First-principles data

Within Ziman's formula (on r2SCAN's electron-phonon coupling, with PBEsol's spin-orbit correction), K<sub>2</sub>Mo<sub>3</sub>O<sub>12</sub>Re (R-3m) (spin-orbit: if heavy) is found to have a phonon-limited (1/ρ)(dρ/dT) at room temperature of 0.499 % per K.

Be<sub>2</sub>Pd (P6<sub>3</sub>/mmc) was studied in r2SCAN meta-GGA, where its formation energy from the elements equals -0.4 eV per atom.

Within DFT (PBEsol), BeGa2O4 (I-42d) is found to have an atomic volume of 10 Å3/atom.

CuNi3O4 (I4/mmm) was studied in r2SCAN+U, where its largest atom-resolved magnetic moment equals 1.66 Bohr magnetons, its saturation magnetization equals 0.00 T and its energy of the lowest non-ferromagnetic order relative to the ferromagnetic state equals -92 meV per magnetic atom.

Within a fit to the RPA's screening (on r2SCAN's bands), MgB4 (Pnma) is found to have an inverse screening length of 1.37 Å⁻¹.

SiTe (R3m) was studied in r2SCAN+rVV10, where its theoretical density equals 5.22 g/cm^3, its decomposition energy (negative if stable) equals 316 meV atom⁻¹ and its cohesive energy equals 3.43 eV per atom.

Within r2SCAN meta-GGA, BeSi<sub>2</sub> (Cmcm) is found to have a net magnetic moment μ of 0.0 μ_B/atom.

Within r2SCAN+rVV10, the (001) surface of TlTaS3 (Pnma) is found to have a specific surface energy of 0.3 J m⁻².

Within r2SCAN+rVV10, the (010) surface of Sb3AsO6 (Pc) is found to have an E<sub>vac</sub> − E<sub>VBM</sub> of 5.7 eV.

ordered In<sub>0.5</sub>Al<sub>0.5</sub>F<sub>2</sub> (Ima2) was studied in PBE0, where its formation energy from the elements equals -3.1 eV per atom.

A (1 0 -1) slab of MgN<sub>3</sub>Zr<sub>2</sub> (C2/m) was studied in r2SCAN meta-GGA, where its specific surface energy equals 1.4 J m⁻².

Ta4CrC4 (I4/m) was studied in r2SCAN meta-GGA, where its calculated band gap E<sub>g</sub> equals 0.0 eV.

Within DFT (PBEsol), a (11-21) slab of GeOsSc (P-62m) is found to have a specific surface energy of 2.0 J m⁻².

Within HSE06 hybrid DFT, AuCs<sub>2</sub>H<sub>2</sub>I (P4/mmm) is found to have a calculated lowest direct bandgap of 3.13 eV and a calculated SOC-corrected band gap of 2.89 eV.

Cr<sub>2</sub>O<sub>7</sub>Ti<sub>2</sub> (P-1) was studied in derived from displacements and Berry phases for the dielectric response (r2SCAN+U), where its lowest polar transverse optical phonon frequency ω<sub>TO</sub> equals 177 1/cm.

Cu<sub>6</sub>GeSi (Fm-3m) was studied in r2SCAN with the coupling to phonons, where its Sommerfeld constant γ from r2SCAN equals 7.02 mJ/(mol K²).

LaNb<sub>3</sub>O<sub>6</sub> (P6<sub>3</sub>/mcm) was studied in HSE06 hybrid DFT, where its calculated lowest direct bandgap equals 2.15 eV, its calculated SOC-corrected band gap equals 2.10 eV, its theoretical density equals 6.34 g/cm^3 and its decomposition energy (negative if stable) equals -62 meV atom⁻¹.

HgRa<sub>2</sub>Sn (Pmma) was studied in r2SCAN meta-GGA, where its atomic volume equals 43 Å3/atom.

Ag<sub>2</sub>HgSiTe<sub>4</sub> (Pc) was studied in r2SCAN meta-GGA, where its r2SCAN-BTE κ<sub>l</sub> ∥ a at room temperature equals 0.47 W/m·K, its b-axis lattice thermal conductivity at room temperature from the Boltzmann transport equation with r2SCAN equals 0.41 W/m·K, its lattice thermal conductivity along the c axis at room temperature (BTE, r2SCAN) equals 0.47 W/m·K, its mean free path above which phonons carry half of the heat at room temperature (Boltzmann transport, r²SCAN) equals 49.4 nm, its average lattice thermal conductivity κ<sub>L</sub> at room temperature without isotope scattering (Boltzmann transport equation, r2SCAN) equals 0.45 W/m·K and its four-phonon contribution to the total scattering rate of heat-carrying phonons at room temperature (BTE, r2SCAN) equals 28.7 %.

ordered PbHf<sub>0.25</sub>Ti<sub>0.75</sub>O<sub>3</sub> (I4mm) was studied in r2SCAN with independent particles and HSE06's gap, where absorption reaches 1 per μm (remark: 0.76 eV above the gap), where its absorption onset (α = 1 μm⁻¹) equals 4.19 eV.

Zn4Ge3Se10 (I-42d) was studied in HSE06 hybrid DFT, where its calculated band gap E<sub>g</sub> equals 1.7 eV.

ordered Na<sub>0.5</sub>Li<sub>0.5</sub>Br<sub>0.5</sub>Cl<sub>0.5</sub> (R3m) was studied in r2SCAN meta-GGA, where its bulk modulus B equals 27 GPa.

Within DFT (PBEsol), a (1 0 1) slab of NbO<sub>4</sub>Sr<sub>2</sub> (I4/mmm) is found to have a work function of 2.5 eV.

The (113) surface of Dy2Ni2PbSb (P-4m2) (no spin) was studied in r2SCAN meta-GGA, where its work function equals 3.7 eV.

Within r2SCAN meta-GGA, CaO<sub>6</sub>Ta<sub>3</sub> (Immm) is found to have a plasma energy (minimum over polarisation directions) of 1.08 eV, a middle principal plasma frequency normalised by the highest of 0.60, a solar absorption efficiency of a flat surface of 70 %, a light transmittance τ<sub>v</sub> of a layer of thickness 200 nm under daylight illumination of 3 %, a plasmonic FOM (−Re ε/Im ε) at 555 nm of 0.00 and a R(555 nm) of 18 %.

Within phonons at Γ and the response to a field (r2SCAN+rVV10), ordered TlIn<sub>0.5</sub>Ga<sub>0.5</sub>Te<sub>2</sub> (I-42m) (temperature: 600, bands: hse06, carriers: electrons, doping: 19) is found to have a static dielectric constant ε<sub>s</sub> (AMSET input) of 29.8 and a polar phonon effective energy ħω_eff of 9 meV.

Ba4Bi2N (I4/mmm) was studied in r2SCAN+rVV10 (remark: the magnetic order is undecided), where its net magnetic moment μ equals 0.1 μ_B/atom.

A (0 1 0) slab of Ga<sub>5</sub>P<sub>3</sub>Se<sub>3</sub> (Pmc2<sub>1</sub>) was studied in r2SCAN+rVV10, where its E<sub>vac</sub> − E<sub>VBM</sub> equals 5.7 eV.

HgS<sub>4</sub>Tl<sub>2</sub> (I-42m) was studied in r2SCAN+rVV10, where its G-modulus equals 14 GPa and its elastic modulus (E) equals 37 GPa.

Within r2SCAN meta-GGA, AlIr<sub>3</sub>Th<sub>2</sub> (R-3m) is found to have a G-modulus of 48 GPa and an elastic modulus (E) of 132 GPa.

Within DD-r2SCANH with spin-orbit coupling, AlAsO<sub>4</sub> (Cmmm) is found to have a DD-r²SCANH E<sub>g</sub>(min. direct) − E<sub>g</sub>(fundamental) of 0.00 eV.

S<sub>3</sub>Sc<sub>2</sub> (C2/m) was studied in HSE06 hybrid DFT, where its calculated lowest direct bandgap equals 1.78 eV. Measurements on S3Sc2 (Fddd) find a band gap of 2.8 eV.